Simulation summary

According to LDA, Mn3PtPdNi7 (Pmmm) (at 6 GPa) has a density of states within about 0.4 eV of the Fermi energy of 1.195 states/eV per atom, a spin polarisation of the electronic states near the Fermi level of 25.53 % and a largest on-site spin moment of 3.009 μ_B.

According to GAM, monoclinic V4Pd4AgAu3 (C2, monoclinic) has a density of states within about 0.4 eV of the Fermi energy of 0.870 states/eV per atom and a largest on-site spin moment of 0.000 μ_B.

At the MS-PBEl level, La9Co2NiBi3 (P-3m1) (+2.4% uniaxial strain along [1-100]) (remark: doubtful: the cells may differ in a second way, such as a distortion that only some of them made, so their differences needn't come from the stated change) shows a density of states within about 0.4 eV of the Fermi energy of 0.899 states/eV per atom.

At the HSE06 level, trigonal Ti3Si3CN5 (P3m1, trigonal) shows a density of states within about 0.4 eV of the Fermi energy of 0.212 states/eV per atom.

According to TM, trigonal Rb2NaTa3S9 (P-3m1, trigonal) has a density of states within about 0.4 eV of the Fermi energy of 0.308 states/eV per atom.

At the LDA level, tetragonal Mg8Ag6AlSn (I4/mmm, tetragonal) shows a density of states within about 0.4 eV of the Fermi energy of 0.312 states/eV per atom.

At the r2SCAN level, orthorhombic La3Ag2NiGa2Sn (Ima2, orthorhombic) shows a density of states within about 0.4 eV of the Fermi energy of 0.621 states/eV per atom and a ΔE relative to the Amm2 configuration of 2.726 meV per atom.

At the LDA level, TaNb2WS8 (Imm2) (on the lattice of TaNb2WSe8) shows a density of states within about 0.4 eV of the Fermi energy of 0.619 states/eV per atom.

According to rVV10, trigonal Ga2B4N5Sb (P3m1, trigonal) has a density of states within about 0.4 eV of the Fermi energy of 0.192 states/eV per atom.

According to LDA, orthorhombic SrPtIn (Pnma, orthorhombic) has a density of states within about 0.4 eV of the Fermi energy of 0.523 states/eV per atom.

According to r2SCAN, trigonal B5AlP5As (P3m1, trigonal) (uniaxial strain ∥ [11-20]: -3%) has a density of states within about 0.4 eV of the Fermi energy of 0.101 states/eV per atom, an E(ε) − E(0) of 11.87 meV per atom and a σ (uniaxial, tension positive) of -9.594 GPa.

At the r²SCAN+SOC level, Ti3GaN2 (P63/mmc) shows a density of states within about 0.4 eV of the Fermi energy of 0.469 states/eV per atom.

According to r2SCAN, Zr8SiC3 (R-3m) (at 4 GPa) has a density of states within about 0.4 eV of the Fermi energy of 0.505 states/eV per atom.

According to BEEF-vdW, Y2Zn17 (R-3m) (+1.2% biaxial strain in the (0001) plane) has a density of states within about 0.4 eV of the Fermi energy of 0.273 states/eV per atom, an E(ε) − E(0) of 2.150 meV per atom and an average in-plane stress (tensile positive) of 1.944 GPa.

At the v2-sregTM level, tetragonal BaPbHfNbO6 (P4/nmm, tetragonal) shows a density of states within about 0.4 eV of the Fermi energy of 0.332 states/eV per atom.

At the HSE06 level, orthorhombic ordered VPdGe0.5Si0.5 (Pmc21, orthorhombic) (lattice fixed to that of Ta2Pd2GeSi) shows a density of states within about 0.4 eV of the Fermi energy of 0.404 states/eV per atom, a spin polarisation of the electronic states near the Fermi level of -5.58 % and a largest on-site spin moment of 2.280 μ_B.

At the HSE06 level, Zr3TiSb4 (P3m1) shows a density of states within about 0.4 eV of the Fermi energy of 0.427 states/eV per atom.

At the HSE06+D3(BJ) level, orthorhombic Te (P212121, orthorhombic) shows a density of states within about 0.4 eV of the Fermi energy of 0.392 states/eV per atom.

At the PBEsol level, InFeIr2 (P4/mmm) (P4/mmm order with 67% unlike pairs) shows a density of states within about 0.4 eV of the Fermi energy of 0.764 states/eV per atom, a spin polarisation of the electronic states near the Fermi level of -43.51 %, a largest on-site spin moment of 3.135 μ_B and a ΔE relative to the Fm-3m configuration of 29.99 meV per atom.

At the r2SCAN level, monoclinic VPt4Ni3Si4 (Pm, monoclinic) shows a density of states within about 0.4 eV of the Fermi energy of 0.539 states/eV per atom.

According to PBEsol, Cr13Sn3 (Pm-3m) (remark: doubtful) has a density of states within about 0.4 eV of the Fermi energy of 0.740 states/eV per atom, a spin polarisation of the electronic states near the Fermi level of -42.47 % and a largest on-site spin moment of 2.380 μ_B.

According to HSE12s, orthorhombic Hg4LaZn (Pmma, orthorhombic) has a density of states within about 0.4 eV of the Fermi energy of 0.327 states/eV per atom.

According to rev-vdW-DF2, MoTe2 (P21/m) (at 0.5 GPa) has a density of states within about 0.4 eV of the Fermi energy of 0.388 states/eV per atom.

According to vdW-DF-C09, rhombohedral V3CoGaTe8 (R3m, rhombohedral) (remark: doubtful: the cell's symmetry or starting geometry may have kept it from a lower structure) has a density of states within about 0.4 eV of the Fermi energy of 0.517 states/eV per atom, a spin polarisation of the electronic states near the Fermi level of 26.37 % and a largest on-site spin moment of 1.483 μ_B.

At the SCAN+rVV10 level, orthorhombic Sn (Cmcm, orthorhombic) (+3% biaxial strain parallel to (001)) shows a density of states within about 0.4 eV of the Fermi energy of 0.170 states/eV per atom.

According to OFR2, Sc4GeSe3 (P2/c) has a density of states within about 0.4 eV of the Fermi energy of 0.446 states/eV per atom.

According to PBEsol+SOC, Fe7Si2O12 (C2/c) has a density of states within about 0.4 eV of the Fermi energy of 0.686 states/eV per atom, a largest on-site spin moment of 3.585 μ_B and a highest atom-resolved orbital moment m_L in absolute value of 0.061 μ_B.

According to r²SCAN+SOC, orthorhombic TaW3S4Se4 (Imm2, orthorhombic) has a density of states within about 0.4 eV of the Fermi energy of 0.263 states/eV per atom.

According to PBEsol, triclinic Sn4BiAs2 (P1, triclinic) has a density of states within about 0.4 eV of the Fermi energy of 0.291 states/eV per atom.

At the PBEsol level, V2CoPd9 (P4/mmm) shows a density of states within about 0.4 eV of the Fermi energy of 1.228 states/eV per atom, a spin polarisation of the electronic states near the Fermi level of 0.86 % and a largest on-site spin moment of 2.055 μ_B.

According to OFR2, monoclinic Mo3PtS7Te (Pm, monoclinic) (uniaxial strain ∥ [100]: +2.4%) (remark: doubtful: the average over energy may be far from the value at the Fermi level itself, and can even change the other way) has a density of states within about 0.4 eV of the Fermi energy of 0.162 states/eV per atom.

At the HSE06 level, hexagonal ordered Ti1.5Zr0.5BiP (P-6m2, hexagonal) (at p = 5 GPa) shows a density of states within about 0.4 eV of the Fermi energy of 0.342 states/eV per atom.